| Formula | System | Theory | Remark | Mean H-Zr ICOHP for added H bonded to 2 Zr [eV] | Mean hydrogen–zirconium bond order (ICOBI) for added hydrogen bound to 2 Zr |
|---|---|---|---|---|---|
| H/ZrN(100) with 4.8 H atoms nm⁻² adsorbed on the originally clean surface | 0.84 nm² cell | r2SCAN+rVV10 | a rebuilt layer, which a real surface needn't reach; from a provisional projection | -2.02 | 0.38 |